Calculated properties

Within LAK ΔSCF on r²SCAN geometries, a Hf atom (bonded to 6 O at 1.99 to 2.21 Å; bonded to the added O; 3.1 Å into the monoclinic HfO2(010) from the electrode's outer plane) at interstitial O (1.7 Å into the monoclinic HfO2(010) from the electrode's outer plane) in a stack of monoclinic HfO2(010) sandwiched between TiN(001) electrodes with an excess of 3.7 O atoms/nm² (remark: atoms' shifts narrowly missed their lab check; one small model of the interface; includes a wider rearrangement of the stack; a final state screened by an electron from the metal, up to 1 eV under the poorly screened one; the shift's zero is unsure by a few tenths of an eV; the frozen core made Hf's shifts 21% too large in test molecules) is found to have a Hf 4f binding energy minus its mean over atoms 3 to 5.5 Å from the metal in monoclinic HfO2(010) without the defect of -0.34 eV. Within HSE06 ΔSCF on r²SCAN geometries, B in an interstitial position in monoclinic hafnium dioxide in P21/c, No. 14 (charge +3, atom: Hf with 7 O at 2.02 to 2.28 Å and 1 B at 2.36 Å, 2.4 Å from the defect) (remark: such values missed their lab check, which had only other elements; the frozen core may make Hf's shifts 10 to 20% too large) is found to have a Hf 4f core-level shift relative to the perfect crystal of 1.00 eV.